Computed values

Within band alignment in G0W0 (on r²SCAN's bands), a (001)-oriented FeOCl-type zirconium nitride bromide surface is found to have a G0W0 ionization potential of the most stable surface of 7.45 eV and a depth of the G0W0 quasiparticle conduction band edge below the vacuum level of 4.31 eV.
Within HSE06+D3, PtLi2Cl6 (R-3) is found to have a theoretical smallest direct band-gap energy Eg,dir of 3.59 eV, a mass density of 3.85 g/cm3 and an energy relative to competing phases of -68 meV/atom.
Within DFT-r2SCAN, Sr2BiGaO6 (R-3) (remark: no self-trapped carrier was found) is found to have an EST (electron) of 0.00 eV.
zirconium nitride iodide (ZrNI) (R-3m) was studied in r²SCAN+rVV10, where its atomic volume equals 21.1 Å³/atom.